DFT results

According to CCSD(T)//ωB97X-D3(BJ), the gas-phase dissociative ionization e⁻ + dmp → (CH3)2NCH2CH2 + CH2⁺ + 2 e⁻ (parent molecule: 3-dimethylaminopropyl radical) (remark: not checked against measurements) has a thermodynamic threshold (T = 0 K) of 14.51 eV.
At the RPBE on rescaled rev-vdW-DF2 geometries level, subsurface interstitial O under the Si-terminated tetragonal MoSi2(112) surface (1.2 O atoms/nm², most stable site up to 2.15 Å deep) (remark: the same calculation in rev-vdW-DF2 missed its lab check on pure metals) shows an absorption energy E$_{abs}$ (O from gaseous H$_2$O minus H$_2$, negative values exothermic) of 2.22 eV and a ΔE relative to on-surface O of 2.79 eV.
At the ωB97M-V without VV10//ωB97X-D3(BJ) level, gaseous InClI2 (name: chlorodiiodoindium) (remark: not checked against measurements) shows a rotationally averaged electronic polarisability in the static limit of 18.2 Å³.
At the scalar-relativistic r2SCAN level, an isolated neutral Ge–Sr atom pair (lowest electronic state found, relative to the separate atoms) (remark: not checked against measurements) shows an E$_{int}$ at R = 0.7 Å of 601.4 eV, an E$_{int}$ at R = 0.8 Å of 358.0 eV, an E$_{int}$ at R = 0.9 Å of 225.9 eV, an E$_{int}$ at R = 1 Å of 147.9 eV, an E$_{int}$ at R = 1.1 Å of 98.50 eV and an E$_{int}$ at R = 1.2 Å of 65.95 eV.
At the PBE0-D3(BJ)//ωB97X-D3(BJ) level, gaseous ZrCl4 (name: zirconium tetrachloride) (remark: not checked against measurements) shows an adiabatic ionization energy of 11.11 eV, a vertical electron affinity (VEA) of 1.06 eV, an adiabatic electron affinity E$_{ea}$ of 1.58 eV and an anion VDE of 2.23 eV.
According to DFT-HSE06, Re replacing Ga (ReGa) in indium gallium zinc oxide [R3m] (with the pure elements as reservoirs) (remark: a hybrid suits this metal reservoir poorly; not checked against measurements) has a formation energy for E$_F$ in the middle of the band gap of 2.07 eV, a lowest-formation-energy charge state at midgap of 2 e, a formation energy in the +4 charge state with the Fermi level at the valence band maximum of -2.59 eV, a formation energy in the +3 charge state with the Fermi level at the valence band maximum of -2.04 eV, a formation energy in the +2 charge state with the Fermi level at the valence band maximum of -0.97 eV and a formation energy in the +1 charge state with the Fermi level at the valence band maximum of 1.40 eV.
According to r2SCAN + Boltzmann transport with a constant mean free path, D024 HfPt$_3$ [P6$_3$/mmc] (r2SCAN structure) (remark: this method missed its lab check; a component's sign depends on the scattering that is assumed; the bands' parts of the mean Hall coefficient nearly cancel, so unequal scattering could change even its sign) has a 295 K ordinary Hall coeff. (low field, B along a, − for electrons, + for holes) of -13.9 ×10⁻¹⁰ m³/C, an initial slope dρ_H/dB of the ordinary Hall resistivity at 295 K for B ∥ c (negative if electron-like) of 49.0 ×10⁻¹⁰ m³/C and an ordinary R$_H$ at 295 K (low-field limit, directional average, negative if electron-like) of 7.05 ×10⁻¹⁰ m³/C.
According to ωB97M-V/SMD//B3LYP-D4, the reaction of OH⁻ with Si(OSiH$_3$)$_3$-GeH$_3$ in water, breaking the Si–Ge bond (cluster model of native-oxide-covered SiGe) (3 further explicit waters, etchant at 1 mol/L, associative path) (remark: this method missed its lab check) has a ΔE$_{elec}$ of the product complex vs. separated reactants of -178.9 kJ mol⁻¹.
According to vdW-DF2, (2,4-dimethylpentadienyl)(ethylcyclopentadienyl)ruthenium adsorbed on bare W(110) (coverage 0.88 per nm², intact) (remark: partly dissociated, with a bond stretched by over 18%) has a shortest interfacial Ru-W bond, adsorbate Ru to substrate W of 2.50 angstrom.
At the rev-vdW-DF2 level, HfCp2Cl2 adsorbed on bare Mo(110) (coverage 0.89 per nm², reacted: split into HfC10H9Cl (on Mo), H (on Mo) and Cl (on Mo), 1 Hf-Cl and 1 C-H bonds opened) (remark: the same calculation in r2SCAN+rVV10 missed its lab check; other products may be lower) shows a reactive adsorption energy relative to the gas-phase molecule (negative = exothermic) of -3.45 eV.
According to r2SCAN+rVV10, EtSH adsorbed on 4H-SiC(0001), with one OH on each top Si atom (coverage 1.02 per nm², intact) (remark: an idealized termination) has a surface distortion energy of 0.07 eV, a ΔE$_{def}$ of the adsorbate of 0.00 eV, an adsorbate-slab interaction energy, excluding deformation energies of -0.45 eV and a dispersion component of the adsorption energy from the nonlocal correlation functional of -0.23 eV.
According to HSE06-D3(BJ)//r2SCAN+rVV10, the reaction OH* + EtOH → OEt* + H2O (EtOH = ethanol) on amorphous Al2O3 with 7.2 OH per nm² (1.11 nm² cell) (remark: not checked against measurements; one patch of a glass that a learned potential made; the slab has a lower form) has a ΔE$_{rxn}$ (separated reactants → adsorbed products) of -0.51 eV, a net reaction energy with reactants and products at infinite separation of -0.09 eV and a desorption energy of the gaseous by-product of 0.42 eV.